formula	symmetry	case	method	remark	result
rocksalt zinc(II) oxide	Fm-3m	Ag-on-Zn substitution, 1 in 16	DFT (r2SCAN)	-	net spin magnetization integrated over the cell 0.938 μ_B; maximum local spin moment 0.311 μ_B
rocksalt titanium monocarbide	-	Se-on-C substitution, 1 in 27	WC	-	average DOS within approximately ±0.4 eV of the Fermi level 0.197 states/eV per atom
InGa3Al4As8	Pm	-	hybrid DFT (HSE06)	-	computed largest gap near E_F 1.599 eV; computed E_LUMO − E_HOMO 1.599 eV
Sr3Fe3Si2NbO14	P321	B substituting for Si, 1 in 6	DFT (r2SCAN)	not the ground state	substitution energy E_sub 3.67 eV
LiCrGe2O6	C2/c	-	hybrid DFT (HSE06)	-	shortest nearest-neighbor distance 1.711 Å
NbSnTeS2Se	Cm	-	r2SCAN+D3(BJ)	-	average DOS within approximately ±0.4 eV of the Fermi level 0.363 states/eV per atom
CdHg2SeTe2(100) surface	Imm2	9.0 Å film	DFT (r2SCAN)	-	ionization potential 5.33 eV
La4AlGa3O12	P-1	-	HISS	doubtful: this method may have relaxed the cell to another structure than the given one	alloy formation enthalpy from the Pnma parent compounds LaGaO3 and LaAlO3 4.610 meV atom⁻¹
FeCoGa	I4mm	(100) surface, 4.3 Å film	BEEF-vdW	-	magnetization M 1.34 μ_B/atom
CaLaCo4As4	P4/mmm	-	PBEsol+SOC	-	magnetization M 0.27 μ_B/atom
Ag2HgGeS2Se2(110) surface	Fmm2	11.5 Å film	hybrid DFT (HSE06)	-	electron affinity 4.92 eV
TaRh	-	thin (001)-oriented layer, about 11 Å thick ({0001} on the underlying hexagonal axes), with Ir for the outermost Rh	hybrid DFT (HSE06)	-	workfunction 4.56 eV
CdHg4ZnS6	Cm	-	Stillinger-Weber (force field)	-	G_H 26.17 GPa; modulus of elasticity (Hill average) 69.50 GPa; Voigt-Reuss-Hill Poisson ratio ν_VRH 0.328; longitudinal wave speed c_L in a polycrystal 3.900 km s⁻¹; transverse sound velocity v_t of the polycrystalline aggregate 1.973 km s⁻¹; Debye temperature Θ_D from the average sound velocity 227.9 K
Au8Ag3	C2/m	(100) surface, 8.8 Å film	hybrid DFT (HSE06)	-	computed bandgap 0.00 eV
TaCrN(10-10) surface	P31m	17.5 Å film	hybrid DFT (HSE06)	doubtful: a missing or small moment may come from starting with too little spin, or none	workfunction 4.09 eV
Co21NiPt2	Immm	-	SevenNet-l3i5 (machine-learned potential)	-	G_H 79.48 GPa; modulus of elasticity (Hill average) 205.8 GPa; highest Gamma-point phonon wavenumber of the calculated cell 276.7 cm-1; alloy formation enthalpy from the Fm-3m parent compounds Co7Pt and Co7Ni -3.444 meV atom⁻¹; Voigt-Reuss-Hill Poisson ratio ν_VRH 0.295; longitudinal wave speed c_L in a polycrystal 5.153 km s⁻¹